Simulation summary

β-oxovanadium(V) phosphate by DFT (r2SCAN) => ΔE$_{f}$ -2.43 eV per atom; vs measured: VO(PO4) (phase not stated): formation enthalpy = -1658.5 kJ/mol (298 K)
Ba$_{2}$PdZn$_{4}$Si$_{3}$ (#115) by DFT (r2SCAN) => ΔE$_{f}$ -0.38 eV per atom
KNaCuSi$_{4}$O$_{10}$ (#2) by r2SCAN+U => ΔE$_{f}$ -2.70 eV per atom
Rb$_{3}$Dy$_{3}$ZrS$_{8}$ (#166) by r2SCAN+rVV10 => ΔE$_{f}$ -2.11 eV per atom